Simulation summary

formula	symmetry	functional	cell volume per atom [A^3/atom]
trigonal CSi$_5$	P3m1, no. 156	PBEsol	16.6